DFT results

Q: What does N12 give for a neutral native Sn interstitial in monoclinic Pb5SnS6 (#12) (36-atom cell, μi = μi(pure element)) (remark: doubtful: it includes the strain energy of another functional's geometry)?
A: The formation energy E_f is 1.9 eV.

Q: What does r2SCAN+rVV10 give for a Be-on-Ga substitution (site 2 of 3) in monoclinic InGa5PAs5 (#3) (substituted fraction x = 1/10) (remark: doubtful: it includes the strain energy of another functional's geometry)?
A: The ΔE_sub is 0.8 eV.

Q: What does r2SCAN+rVV10 give for W substituting for Cr (site 1 of 2) in Cr3C2 (Cmcm) (1 in 18)?
A: The density of states within about 0.4 eV of the Fermi energy is 0.717 states/eV per atom.

Q: What does WC give for orthorhombic InAl2AsSb2 (#44)?
A: The enthalpy of formation is -0.2 eV atom⁻¹.

Q: What does N12 give for a neutral Te vacancy (site 6 of 6) in Cd2HgZn3Te6 (Pm) (24-atom cell, from the pure elements) (remark: doubtful: it includes the strain energy of another functional's geometry)?
A: The formation energy E_f is 1.6 eV.

Q: What does HSE06 give for Si substituting for As in Ba2Ag2AsSb (P-6m2) (1 in 4)?
A: The ΔE_sub is 2.0 eV.

Q: What does HSE06 give for Hg substituting for Ga (site 2 of 3) in Ga3Al5As7Sb (Cm) (1 in 6)?
A: The ΔE_sub is 1.9 eV.

Q: What does HSE06+D3(BJ) give for a neutral S-on-Se antisite (site 2 of 8) in trigonal TiSn4S2Se8 (#156) (60-atom cell, μi = μi(pure element)) (remark: doubtful: it includes the strain energy of another functional's geometry)?
A: The formation energy E_f is -0.2 eV.